Calculations on Mg2ZnO3 (space group Immm) with r2SCAN yield a mass per unit volume of 4.75 g/cm³, an E_compound − E_competing phases of 30 meV atom⁻¹ and a cohesive energy Ec of 4.73 eV atom⁻¹.
With r2SCAN, we obtain for HgAs2 (space group I4_122) a mass per unit volume of 7.45 g/cm³, a cohesive energy Ec of 2.04 eV atom⁻¹ and an electronic DOS g(EF) of 0.11 per eV per atom.
Calculations on Ir4Ge3Sb6Te3 (space group R-3) with r2SCAN yield a mass per unit volume of 9.00 g/cm³, an E_compound − E_competing phases of 14 meV atom⁻¹ and a cohesive energy Ec of 4.27 eV atom⁻¹.
With LDA, we obtain for Ba8O7 (space group Fm-3m) a mass per unit volume of 6.26 g/cm³, an E_compound − E_competing phases of 46 meV atom⁻¹ and an electronic DOS g(EF) of 0.20 per eV per atom.
Calculations on BaW2ReN6 (space group Amm2) with r2SCAN yield a mass per unit volume of 8.79 g/cm³, an E_compound − E_competing phases of 197 meV atom⁻¹, a cohesive energy Ec of 5.84 eV atom⁻¹ and an electronic DOS g(EF) of 0.66 per eV per atom.
Calculations on alpha-SrCN2 (space group Pnma) with r2SCAN+rVV10 yield a mass per unit volume of 3.23 g/cm³, an E_compound − E_competing phases of -396 meV atom⁻¹ and a cohesive energy Ec of 5.82 eV atom⁻¹.
With r2SCAN+rVV10, we obtain for BaGa(BO3)F2 (space group P6_3/m) a mass per unit volume of 5.17 g/cm³, an E_compound − E_competing phases of -20 meV atom⁻¹ and a cohesive energy Ec of 5.81 eV atom⁻¹.
With r2SCAN, we obtain for PtAu4 (space group I4/m) a mass per unit volume of 19.18 g/cm³, an E_compound − E_competing phases of 25 meV atom⁻¹, a cohesive energy Ec of 3.82 eV atom⁻¹ and an electronic DOS g(EF) of 0.30 per eV per atom.
Calculations on RbKSi6As6 (space group Pm) with r2SCAN+rVV10 yield a mass per unit volume of 3.43 g/cm³, an E_compound − E_competing phases of 28 meV atom⁻¹ and a cohesive energy Ec of 3.80 eV atom⁻¹.
With r2SCAN, we obtain for Ca2CrRe2O12 (space group P21) a mass per unit volume of 4.02 g/cm³, an E_compound − E_competing phases of 29 meV atom⁻¹ and a cohesive energy Ec of 5.61 eV atom⁻¹.
With r2SCAN+rVV10, we obtain for In2AsP (space group P2/m) a mass per unit volume of 5.13 g/cm³ and a cohesive energy Ec of 3.25 eV atom⁻¹.
Calculations on RbNbS2 (space group P-6m2) with r2SCAN+rVV10 yield a mass per unit volume of 4.84 g/cm³, an E_compound − E_competing phases of 22 meV atom⁻¹ and a cohesive energy Ec of 4.82 eV atom⁻¹.
With r2SCAN, we obtain for Mg7ZnO8 (space group P4/mmm) a mass per unit volume of 4.03 g/cm³ and a cohesive energy Ec of 5.05 eV atom⁻¹.
With r2SCAN+U, we obtain for BeMnO2 (space group I-42d) a mass per unit volume of 4.21 g/cm³ and an E_compound − E_competing phases of 64 meV atom⁻¹.
Calculations on MgHgCd (space group I4mm) with r2SCAN+rVV10 yield a mass per unit volume of 8.95 g/cm³, an E_compound − E_competing phases of 44 meV atom⁻¹, a cohesive energy Ec of 1.41 eV atom⁻¹ and an electronic DOS g(EF) of 0.25 per eV per atom.
Calculations on K2ReN3 (space group Cmcm) with r2SCAN+rVV10 yield a mass per unit volume of 4.24 g/cm³, an E_compound − E_competing phases of 56 meV atom⁻¹ and a cohesive energy Ec of 4.49 eV atom⁻¹.
Calculations on Sn2S3 (space group P6_3/mmc) with vdW-DF-cx yield a mass per unit volume of 4.82 g/cm³ and an electronic DOS g(EF) of 0.451 per eV per atom. Experimentally, Sn2S3 (ottemannite, Pnma) has a density of 4.806 g/cm³ (calculated from X-ray cell).
Calculations on CuCrO2 (space group P63/mmc) with r2SCAN+U yield a mass per unit volume of 5.60 g/cm³ and an E_compound − E_competing phases of -59 meV atom⁻¹.
Calculations on AuBiSb (space group P2_13) with r2SCAN+rVV10 yield a mass per unit volume of 11.08 g/cm³, a cohesive energy Ec of 3.08 eV atom⁻¹ and an electronic DOS g(EF) of 0.451 per eV per atom.
With r2SCAN, we obtain for Ca4HfN4 (space group Cmcm) a mass per unit volume of 4.29 g/cm³ and a cohesive energy Ec of 4.95 eV atom⁻¹.
With r2SCAN+rVV10, we obtain for KBaCu2Sb2 (space group Pnnm) a mass per unit volume of 5.30 g/cm³, an E_compound − E_competing phases of 52 meV atom⁻¹, a cohesive energy Ec of 3.39 eV atom⁻¹ and an electronic DOS g(EF) of 0.24 per eV per atom.
Calculations on La2LuYTi4O10S4 (space group Amm2) with r2SCAN yield a mass per unit volume of 5.00 g/cm³, an E_compound − E_competing phases of 17 meV atom⁻¹ and a cohesive energy Ec of 6.59 eV atom⁻¹.
Calculations on HgCdAsBr (space group Pmma) with r2SCAN+rVV10 yield a mass per unit volume of 6.38 g/cm³, an E_compound − E_competing phases of 27 meV atom⁻¹ and a cohesive energy Ec of 2.07 eV atom⁻¹.
With r2SCAN+rVV10, we obtain for ZnPt2Te2 (space group R-3m) a mass per unit volume of 11.55 g/cm³, an E_compound − E_competing phases of 206 meV atom⁻¹, a cohesive energy Ec of 4.09 eV atom⁻¹ and an electronic DOS g(EF) of 0.52 per eV per atom.